Simulation summary

rev-vdW-DF2 gives an ultrathin sheet of HfPtS2Se2 (space group Pm, no. 6) (2 layers) (remark: doubtful) an electron affinity χ of 5.74 eV.
r²SCAN predicts that a neutral Cd-on-Al antisite in ZnCdGaAl3O8 (space group R3m) (28-atom cell) (remark: doubtful) has a cell spin magnetic moment of 0.103 μB and a max. atomic spin moment m_s of 0.016 μB.
PBE gives Nb4TaC3N2 (space group Amm2, no. 38) a cell volume per atom of 11.3 Å^3/atom.
PBE gives Zn substituting for Pt in Ir3Pt (space group Cmmm) (1 in 8) a substitutional energy of -0.61 eV.
r²SCAN predicts that a neutral P vacancy in Ca3PI3 (space group Pm-3m) (28-atom cell, from the pure elements) (remark: doubtful: it includes the strain energy of another functional's geometry) has an E_f of 3.72 eV.
LDA (VWN) predicts that Ba6N2BiAs (space group Fm-3m, no. 225) (remark: doubtful: it includes the strain energy of another functional's geometry) has an energy relative to the composition-weighted average of Ba3NBi and Ba3NAs in their Pm-3m forms of 5.418 meV atom⁻¹.
PBE+D3(BJ) gives a (010)-oriented In2AlP3 surface (space group Imm2, no. 44) (12.2 Å film) an electron affinity χ of 3.87 eV.
HSE06 predicts that the (010) surface of TaNbP2 (space group Imm2) (8.3 Å film) (remark: doubtful: the k-mesh, or the interpolation on it, may be too coarse) has a work function Φ of 4.83 eV.